compound	symmetry	system	theory	result
GeScTe	#129	-	DFT (PBEsol)	DOS near E<sub>F</sub> (about ±0.2 eV) 0.476 states/eV per atom; G<sub>VRH</sub> 45.93 GPa; aggregate Young's modulus Y (VRH) 114.1 GPa; second-order elastic constant C<sub>11</sub> 137.9 GPa; second-order elastic constant C<sub>12</sub> 57.56 GPa; second-order elastic constant C<sub>13</sub> 41.65 GPa
CGe<sub>3</sub>Pb<sub>4</sub>	#115	-1.5% biaxial strain in the (001) plane	vdW-DF3-opt2	DOS near E<sub>F</sub> (about ±0.2 eV) 0.247 states/eV per atom; energy difference ΔE with respect to the unstrained lattice 2.214 meV/atom; mean biaxial stress (tension positive) -0.850 GPa
HfWPtS6	P3m1	-	PBEsol+SOC	DOS near E<sub>F</sub> (about ±0.2 eV) 0.194 states/eV per atom
GaMn	#63	+1.2% shear strain between [100] and [010]	TM	DOS near E<sub>F</sub> (about ±0.2 eV) 0.672 states/eV per atom; average band velocity magnitude at E<sub>F</sub> 4.102 10⁵ m/s; spin polarisation near the Fermi level -34.44 %; largest local spin magnetic moment μ<sub>spin</sub> 3.157 Bohr magnetons